Calculated properties

formula  system  functional  remark  isotropic ⁸⁹Y hyperfine coupling a [MHz]  axial ⁸⁹Y hyperfine coupling b (A∥ = a + 2b) [MHz]
C-type yttrium oxide  vacancy–zirconium complex (V_Y–Zr_Y), charge -1, spin 1/2, on the Y site with 6 O at a mean 2.28 Å and the Y site with 6 O at a mean 2.28 Å, about C1 symmetry, nucleus: Y with 6 O at 2.23 to 2.32 Å, 2.3 Å from the atom with the most spin  DFT-HSE06  this charge is never the stable one; the isotropic part lacks core polarization  6.53  -0.42